DFT results

According to GGA-PBEsol, Ge on Si's site in VSi2 [P6222] (remark: not checked against measurements) has a relative formation energy of Ge (most stable site = 0) under extreme V-rich conditions, at which a native defect forms at no energy cost of 0.00 eV, a relative formation energy of Ge (most stable site = 0) under extreme Si-rich conditions, at which a native defect forms at no energy cost of 0.00 eV and a defect formation energy relative to the lowest-energy Ge site, with chemical potentials halfway between their extremes of 0.00 eV.